We ran HSE06 on r2SCAN geometries on interstitial Si at the Frank partial of interstitial type in Si [Fd-3m] (Burgers vector 1/3⟨111⟩, line along ⟨110⟩, fault plane (111), core structure: 5/7 ring, with every atom fourfold, one defect per 15.4 Å of line) (remark: the same calculation in r2SCAN missed its lab check) and found that its segregation energy from the bulk (charge state +2) to the dislocation core (charge state 0), Fermi level at mid-gap, sign chosen so that positive means attraction is 2.82 eV and its E_b to the dislocation (q = 0, E_b > 0 attractive) is 3.12 eV.